Calculated properties

At the r²SCAN level, an In atom (bonded to 6 O; 2.67 Å from the defect) at interstitial H (charge -1; as a hydroxyl; nearest metals Ga at 2.4 Å, In at 2.4 Å, Ga at 2.4 Å, In at 2.7 Å and Ga at 2.7 Å) in amorphous indium gallium oxide with an atomic In:Ga ratio of 2:1 (remark: not checked against measurements; a learned potential made the glass; the structure isn't a minimum in HSE06; metals trap two of the electrons, and in HSE06 such forms are almost never as stable as charge +1; without the cell's charged background, about 0.2 eV higher per unit of positive charge; with the core hole its sign may differ) shows an initial-state In 1s binding energy relative to the average for indium in the defect-free film of 0.72 eV and an initial-state In 1s core-level binding energy shift relative to the same atom in the defect-free structure of 0.22 eV.

At the HSE06 level, B incorporated on the Si sublattice (B_Si) in disilicon dinitride oxide (Cmc2_1, #36) (charge +1, spin 1, about C1 symmetry, nucleus: N with 1 B at 1.65 Å and 2 Si at 1.80 to 1.82 Å, 2.66 Å from the atom with the most spin) shows a spin-up minus spin-down p occupation in the atom's PAW sphere of 0.507 electrons.

At the r2SCAN+rVV10 level, a Cl atom (in Cl2HMoO2; bonded to Mo; one of 2 alike) of reacted MoO2Cl2 (turned into Cl2HMoO2 (with H from the slab, on Si)) on Si(110) with a full monolayer of H, one bound to each top Si atom (coverage 0.80 per nm²) (remark: other products may be lower) shows a d_Cl-Mo of 2.29 Å and a perpendicular height above the outermost heavy atom of the adsorbate-free substrate of 5.1 Å.

At the transition-state theory on HSE06-D3(BJ)//r2SCAN+rVV10 level, the reaction O-[C6H12BO2]* + MoO2Cl2 → O-MoOCl2(O[C6H12BO2])* at a full inhibitor layer of pinacolborane (bound by HBpin + H* → BC6H12O2* + H2; 2.8 per nm²), less one molecule per cell, on a-SiO2 slab with 4.1 surface OH per nm² (1.45 nm² cell, gas at 10 Pa) (remark: not checked against measurements; one patch of a glass that a learned potential made; the slab has a lower form; with estimated vibrations) shows a log10 of the rate constant from the adsorbed state in s⁻¹ at 400 °C of -0.4.

At the optB88-vdW//rev-vdW-DF2 level, the reaction Co(CH2CHCH2)(CO)3(g) + 2/3 Si3H8(g) → CoSi2(s) + CH3CHCH2(g) + 3 CO(g) + 13/6 H2(g) (remark: this method missed its lab check, putting depositions too far uphill) shows an electronic energy of reaction of 0.36 eV, a thermodynamic driving force as ΔG of reaction at 200 °C, each gas at 1 bar of -2.49 eV, a thermodynamic driving force as ΔG of reaction at 300 °C, each gas at 1 bar of -3.04 eV and a thermodynamic driving force as ΔG of reaction at 400 °C, each gas at 1 bar of -3.59 eV.

At the BEEF-vdW on rescaled rev-vdW-DF2 geometries level, O in place of one Ni atom in the top plane of the ferromagnetic Ni(111) surface (O relaxes off the site) (remark: the same calculation in rev-vdW-DF2 missed its lab check on pure metals; metastable, as the impurity lies lower away from the site) shows a reaction energy for replacing one Ni with O, consuming H2O(g) and forming H2(g) and ferromagnetic Ni(s) of 1.38 eV and a segregation energy relative to the equivalent site 4.0 Å below the surface (negative if this site is favored) of -1.70 eV.

At the ωB97X-D3(BJ) level, gaseous GaCl(OH)2⁻ (doublet, anion of: chlorodihydroxogallium) shows a net Hirshfeld charge on the Ga atom of 0.18 e, a net Hirshfeld charge on the Cl atom of -0.43 e, a lowest charge on any coordinated OH group from Hirshfeld population analysis of -0.38 e, a most positive Hirshfeld partial charge on a single hydroxide ligand of -0.37 e, a Hirshfeld spin population on the Ga atom of 0.73 and a Hirshfeld spin population on the Cl atom of 0.10.

According to RPBE ΔSCF on r2SCAN+rVV10 geometries, a surface Co atom (bonded to 9 Co, and to 2 C and O of the adsorbate; 0.1 Å above the adsorbate-free surface's top heavy atom) beside intact adsorbed acetylacetone (enol) on bare (0001)-oriented cobalt surface (coverage 1.19 per nm²) (remark: its lab check passed, but had no case like this; about the mean of a spin-split line) has a Co 2p3/2 core-level shift with respect to the substrate line of -0.13 eV.

According to r2SCAN + transition-state theory, an O vacancy in amorphous In-Ga-Zn oxide (In:Ga:Zn = 5:1:3) (168-atom sample no. 6) (remark: a learned potential made the glass; not checked against measurements) has a log10 diffusion coefficient (cm²/s) of the defect with charge +2 at T = 100 °C of -14.7, a log10 diffusion coefficient (cm²/s) of the defect with charge +2 at T = 200 °C of -11.9, a log10 diffusion coefficient (cm²/s) of the defect with charge +2 at T = 300 °C of -10.0 and a log10 diffusion coefficient (cm²/s) of the defect with charge +2 at T = 400 °C of -8.8.

At the r²SCAN level, a Si_3≡Si• defect near the interface of the Al-doped HfO2/SiO2/Si(001) stack (0.7 Å into the Si from interface 4, the lower (001) face of Si against SiO2) (remark: one site in one model; the same calculation in HSE06 failed its lab check) shows an effective U for charge state 0 of 0.83 eV.

At the r2SCAN on HSE06 geometries level, the H-C pair (H_i–C_O) in α-alumina (charge 0, spin 1/2, about C1 symmetry, nucleus: H with 1 C at 1.09 Å and 1 Al at 1.86 Å, part of the defect, 1.09 Å from the atom with the most spin) shows a ¹H Fermi contact coupling of -26.2 MHz, a ¹H dipolar hyperfine coupling T (A∥ = a_iso + 2T) of -18.1 MHz and an atomic spin population (Voronoi partitioning) of 0.061 electrons.

According to LAK on r2SCAN geometries, an In atom (neighbours O at 2.10, 2.12, 2.20 and 2.33 Å; nearest metal Zn at 3.15 Å; 2.35 Å from the defect) with the most spin in its sphere at an O vacancy holding one H (charge 0; as H on metal; the missing O was bonded to 1 In, 1 Ga and 1 Zn; nearest metals Ga at 1.9 Å, Zn at 2.3 Å, In at 2.3 Å, Zn at 2.7 Å and In at 3.2 Å) in reduced-density amorphous InGaZnO4 (ρ = 5.24 g cm⁻³) (remark: not checked against measurements; a learned potential made the glass; it may ionize in a larger cell; the isotropic part lacks core polarization; this form is never the stable one in HSE06) has a ¹¹⁵In isotropic hyperfine coupling constant of 7016 MHz, a smallest-magnitude eigenvalue of the In-115 hyperfine matrix of 6923 MHz, a ¹¹⁵In HFCC (intermediate-magnitude principal component) of 6934 MHz and a ¹¹⁵In hyperfine interaction along the principal axis of strongest coupling of 7192 MHz.